DFT results

With PBE+U, we obtain for Li4MnFe3As4O16 in Pm (remark: not the ground state; doubtful: it includes the strain energy of another functional's geometry) an alloy formation enthalpy from the Pnma parent compounds LiMnAsO4 and LiFeAsO4 of 0.486 meV per atom.